First-principles data

r2SCAN predicts that Rh2NiY3 [Pnma, No. 62] has a r2SCAN resistivity of a square wire of width 8 nm at room temperature, including any spin-orbit correction of 59.8 μΩ cm, an electron transport relaxation time τtr at room temperature (Drude model, r2SCAN, incl. any SOC correction) of 14.7 fs, a r2SCAN Ziman electron-phonon resistivity at 77 K, SOC-corrected where applicable of 8.83 μΩ cm, a plasma frequency (r2SCAN, with any SOC correction) of 2.71 eV, a phonon-limited TCR at room temperature (r2SCAN, including any SOC correction) of 0.348 % per K and a resistivity anisotropy ρ_max/ρ_min (r2SCAN, with any spin-orbit correction) of 1.31.
anisotropic Eliashberg theory in PBEsol gives Be6Cu7 [R-3m, No. 166] a superconducting critical temperature Tc (anisotropic Migdal–Eliashberg) of 0.6 K.
r2SCAN predicts that MoTiC2 [P63/mmc, No. 194] has a heat of formation of -0.6 eV per atom.
r2SCAN gives Al3CuNi [P3m1, No. 156] a r2SCAN resistivity of a square wire of width 8 nm at room temperature, including any spin-orbit correction of 20.4 μΩ cm, an electron transport relaxation time τtr at room temperature (Drude model, r2SCAN, incl. any SOC correction) of 31.0 fs, a phonon-limited electrical resistivity at 77 K from the Ziman formula of 0.46 μΩ cm, a plasma frequency (r2SCAN, with any SOC correction) of 5.63 eV, a phonon-limited TCR at room temperature (r2SCAN, including any SOC correction) of 0.404 % per K and a resistivity anisotropy ρ_max/ρ_min (r2SCAN, with any spin-orbit correction) of 1.36.
r2SCAN+rVV10 gives PbSiAsO6 [P312, No. 149] a crystal density of 6.78 g/cm3, a formation energy with respect to competing phases of 78 meV atom⁻¹, a cohesive energy of 4.97 eV per atom and a D(EF) of 0.21 per eV per atom.
HSEsol predicts that CdZnS4 [P21/c] has an ε(0) of 15.
PBEsol gives WV2C3 [P63/mmc, No. 194] a compression modulus of 349 GPa.
r2SCAN+rVV10 gives YAl2B2O9H3 [P3, No. 143] a heat of formation of -2.6 eV per atom.
HSE06 predicts that TaAlMg2O6 [R3, No. 146] has a magnetization M of 0.0 μ_B/atom.
HSE06 predicts that Ag2MgGeS4 [I-4] has a calculated band gap of 2.4 eV.
HSE06, with r2SCAN's spin-orbit correction predicts that PbSn9O20 [P2/m] (wavelength: 355, thickness: 2000, diameter: 50, bias: 3, gap: HSE06, bands: semilocal) has a calculated photodiode Eg of 2.48 eV.
r2SCAN predicts that CmTiO3 [Pnma, No. 62] has a shear modulus of 74 GPa and a modulus of elasticity of 197 GPa.
HSE06 gives NbTiSrTl5Se8 [P21, No. 4] a calculated band gap of 2.3 eV.
r2SCAN gives the Ru3MoY2(01-12) surface [R-3m, No. 166] a WF of 3.6 eV.
r2SCAN+rVV10 predicts that Zn2CaSb2 [P-3m1, No. 164] has a compression modulus of 53 GPa.
r2SCAN gives ordered In0.5Al0.5Sb [I-42d, No. 122] a crystal density of 4.99 g/cm3 and a formation energy with respect to competing phases of 1 meV atom⁻¹.